Calculated properties

Q: What does PBEsol give for Si: the Si(001) surface with 4 Cl added and 2 Si removed, structure d079f7?
A: The energy relative to the initial configuration is -0.80 eV.

Task: estimate the r2SCAN meta-GGA result for the LiPbF₃ (011) surface (Amm2) (remark: may be polar).
Answer: surface energy σ 0.52 J m⁻²